formula; space group; case; theory; remark; result
rocksalt chromium nitride; -; -; DFT (PBEsol); not the ground state; orbital contribution to the magnetic moment of the most magnetic element -0.035 μB
FeNiTe; P-3m1; nanosheet, 1-layer; r2SCAN+rVV10; doubtful; orbital contribution to the magnetic moment of the most magnetic element 0.053 μB
Mn2SSe2; R-3m; -; DFT-LDA; -; "orbital contribution to the magnetic moment of the most magnetic element 0.020 μB; Poisson's ratio from the Hill-averaged bulk and shear moduli 0.280"
CrAl3; P6_3/mmc; -; r2SCAN meta-GGA; doubtful; orbital contribution to the magnetic moment of the most magnetic element -0.004 μB